crystal; case; theory; remark; result
underdense amorphous InGaZnO4 of density 5.53 g/cm³; O atom (bonded to 4 In at 2.11 to 2.21 Å), defect-free, melt-quenched sample 6; HSE06 on r2SCAN geometries; "such values missed their lab check; a learned potential made the glass"; quadrupole coupling C_Q of ¹⁷O 1.28 MHz
substitutional Cl on Al sites at the Σ3 (111)[1-10] STGB in CsCl-structured RuAl; areal solute density 1.62 atoms/nm²; r²SCAN; not checked against measurements; segregation energy from the same sort of site in bulk RuAl (negative if bound) (most stable site) -1.01 eV
gas-phase dissociation ZnMe(NSi2H6) → ZnMe + NSi2H6; -; CCSD(T)//ωB97X-D3(BJ); not checked against measurements; bond dissociation energy at 0 K 4.33 eV
the first transition state in the aqueous cleavage of the Si-N bond of Si(NH2)2F-NHSiH3 (a cluster model of silicon nitride) by HF2⁻; "2 further explicit waters, etchant at 1 mol/L, associative path; at this point: Si-F forms"; ωB97M-V/SMD//B3LYP-D4; -; "Si-N Wiberg bond order (bond to the leaving group) 0.77; intrinsic atomic orbital charge on the central Si 1.85 e; intrinsic atomic orbital charge on the leaving N -1.20 e; Si-F Wiberg bond order (forming bond) 0.12"
gas-phase reaction SnMe3(Me-amd) → SnMe3 + Me-amd; Me-amd: N,N'-dimethylacetamidinato; a collision-limit estimate on CCSD(T)//PBE0-D3(BJ); "not checked against measurements; the program warned about an electronic state"; "log10 of an upper bound on the high-pressure rate constant in s⁻¹ (200 °C) -16.6; log10 of an upper bound on the high-pressure rate constant in s⁻¹ (300 °C) -10.3; log10 of an upper bound on the high-pressure rate constant in s⁻¹ (400 °C) -5.8"
rhodium interstitial in amorphous Ni55W45; relaxation started from the biggest holes in the network, averaged over sites; PBEsol on r2SCAN geometries; "not checked against measurements; a learned potential made the glass; other atoms move most in some hops; some hops don't start from their lowest state"; solution energy at the easiest hop's saddle (against bulk Rh) 1.89 eV
gas-phase dissociation ZrH(NHMe)3⁺ → ZrH(NHMe)2⁺ + NHMe; -; ωB97M-V//ωB97X-D3(BJ); not checked against measurements; dissociation energy at 0 K 2.21 eV
gas-phase reaction AlH2(OH) → AlH + H2O; -; CCSD(T)//PBE0-D3(BJ); not checked against measurements; activation enthalpy at 298 K (one step) 310.8 kJ/mol
TiN(100) (clean surface); "reaction Ru(EtCp)(dmpd) → Ru(dmpd)* + EtCp* (Ru(EtCp)(dmpd) = (2,4-dimethylpentadienyl)(ethylcyclopentadienyl)ruthenium) at a full inhibitor layer of 3-hexyne (bound by hexyne → C6H9* + ½ H2; 2.8 per nm²), surface cell area 1.78 nm², p = 10 Pa"; transition-state theory on rev-vdW-DF2//r2SCAN+rVV10; "not checked against measurements; a surface atom is drawn up, over an unknown barrier; from a constrained structure, not a true saddle; the final products' energy is unknown; with estimated vibrations"; "log10 of the net rate per site in s⁻¹, ignoring competing reactions (150 °C) -55.1; log10 of the net rate per site in s⁻¹, ignoring competing reactions (250 °C) -44.8; log10 of the net rate per site in s⁻¹, ignoring competing reactions (350 °C) -37.8"
Si3H8 adsorbed on I-precovered (6.5 nm⁻²) Si-terminated TaSi2(10-12); 1.53 nm² surface supercell; RPBE//rev-vdW-DF2; "the same calculation in rev-vdW-DF2 missed its lab check on clean surfaces; the surface itself rearranges; an adsorbed state may be short-lived; it may split as it lands; the search may have missed a lower arrangement of the layer; it binds differently on the clean surface"; change in adsorption energy from the clean surface (positive if weaker) 0.29 eV
non-crystalline In–Ga–Zn oxide with [In]:[Ga]:[Zn] = 10:1:1; "O atom (neighbours In at 2.15 Å (which has 3 O), In at 2.17 Å (5 O), In at 2.19 Å (5 O), In at 2.37 Å (6 O); 2.45 Å from the defect) at an O vacancy (charge 0; the missing O was bonded to 3 In; nearest metals In at 1.5 Å, In at 1.9 Å, In at 2.6 Å, In at 3.0 Å and In at 3.5 Å)"; r2SCAN with a full core hole; "such values missed their lab check; a learned potential made the glass"; "shift of the onset of the O K-edge absorption (relative to the same atom without the defect) -0.26 eV; shift of the centroid of the O K-edge absorption (relative to the same atom without the defect) -0.59 eV"
GaN; interstitial B (B_{i}) diffusion, path: the lowest for long-range travel within one plane, charge +3; r²SCAN; "a rival form or path lies close; not checked against measurements"; "lowest principal value of the saddle's elastic dipole less the ground state's orientation average (positive if it expands the crystal) -2.9 eV; middle principal value of the saddle's elastic dipole less the ground state's orientation average (positive if it expands the crystal) -0.5 eV; highest principal value of the saddle's elastic dipole less the ground state's orientation average (positive if it expands the crystal) 8.0 eV"